According to rev-vdW-DF2, cyclohexa-1,3-diene on Mo(110) bearing 3.6 preadsorbed PF3 per square nanometre (1.12 nm² cell, chd: 1,3-cyclohexadiene) has a minimum adsorbate–surface C–Mo distance of 2.19 Å, a minimum adsorbate–surface H–Mo distance of 2.02 Å, a maximum C-C bond length within the adsorbate of 1.54 Å and an intra-adsorbate C–H bond length of 1.16 Å.

According to RPBE ΔSCF on r2SCAN+rVV10 geometries, an O atom (in O3Ru; bonded to Ru) of reacted RuO4 (split into O3Ru (on Al) and O (on Al)) on adsorbate-free Al(111) (at a coverage of 0.91/nm²) (remark: its lab check passed, but had no case like this; other products may be lower) has a binding energy of the O 1s photoemission line (zero at the Fermi level, calibrated using one measured line) of 529.49 eV.

According to r2SCAN with semicore states, an O atom (bonded to 2 In and 1 Ga at 1.90 to 2.13 Å) in amorphous multicomponent oxide with In, Ga and Zn cations in a mole ratio of 3:2:1 (non-defective cell, melt-quench realization 5) (remark: such values missed their lab check; a learned potential made the glass) has a C_Q(¹⁷O) of 5.11 MHz.

According to HSE06, the vacancy–Sn complex (V_{Si}–Sn_{Ge}) in zinc-blende Si0.5Ge0.5 in F-43m (an ordered alloy, charge +1, spin 1/2, about Cs symmetry, nucleus: Si with 3 Ge at 2.39 to 2.44 Å and 1 Sn at 2.71 Å, 4.37 Å from the atom with the most spin, mean of 2 alike) (remark: sensitive to the k-mesh) has a net unpaired spin inside the atomic Voronoi polyhedron of 0.010 electrons, a s-orbital spin population in the atom's PAW sphere of 0.001 electrons and an integrated p spin density inside the atomic PAW sphere of 0.004 electrons.

According to LAK on r2SCAN geometries, an O atom (bonded to 4 In; 3.88 Å from the defect) at interstitial H (charge -1; as H on metal; nearest metals In at 1.9 Å, In at 2.0 Å, In at 2.7 Å, In at 2.9 Å and In at 3.5 Å) in amorphous In-Ga-Zn oxide (In:Ga:Zn = 4:1:1) (remark: such values missed their lab check; a learned potential made the glass; usually not the lowest form at this charge; the sign means little, as η is near 1) has a C_Q(¹⁷O) of 1.35 MHz.

According to r2SCAN with HSE06 band edges, Zn-site Er (Er_{Zn}) in orthorhombic ordered Mg0.5Zn0.5O in Pmc2_1 (atomically ordered alloy, each species in equilibrium with its pure elemental phase) (remark: the guest's 4f shell is frozen; not checked against measurements) has a defect formation enthalpy with the Fermi energy at midgap of -4.64 eV and a defect charge state q (EF at midgap) of 1 e.

At the HSE06 ΔSCF on r2SCAN+rVV10 geometries level, a surface Al atom (bonded to 3 N, and to C of the adsorbate; 0.1 Å above the adsorbate-free surface's top heavy atom) beside the adsorbed product of the step ZnEt2 → ZnEt* + Et* on bare AlN(10-10) (coverage 1.08 per nm²) (remark: its lab check passed, but had no case like this; the product may have lower forms) shows an Al 2p3/2 CLS relative to the substrate component of 0.02 eV.

At the DD-r2SCAN level, the Li–N complex (Li_{i}–N_{O}) in α-quartz silicon dioxide (net magnetization 1 μB (q = -1), 0 μB (q = -2), metastable geometry for q = -2) (remark: one charge is never the lowest (negative U); the pair isn't bound at some charges) shows a (-/2-) double acceptor level above the valence band of 9.28 eV and a (-/2-) double acceptor level below the conduction band of 1.30 eV.